| formula | space group | system | functional | remark | result |
|---|---|---|---|---|---|
| hexagonal Pt5Cu | P-62m | strained +5.4% in shear between [0001] and [1-100] | DFT-HSE06 | - | electronic DOS in a window of about ±0.2 eV centered on the Fermi energy 1.167 states/eV per atom; strain energy per atom 4.258 meV per atom; shear stress component 1.541 GPa |
| monoclinic HFeOSe | Pm | - | revTPSS | - | electronic DOS in a window of about ±0.2 eV centered on the Fermi energy 0.336 states/eV per atom; largest on-site spin moment 3.584 μ_B |
| Ti4NiRh | P4/mmm | -3% biaxial strain in the (001) plane | r2SCAN-L | doubtful: the average over energy may be far from the value at the Fermi level itself, and can even change the other way | electronic DOS in a window of about ±0.2 eV centered on the Fermi energy 0.708 states/eV per atom |
| TaPtS2Se2 | P2/m | at 8 GPa | r2SCAN+rVV10 | - | electronic DOS in a window of about ±0.2 eV centered on the Fermi energy 0.550 states/eV per atom |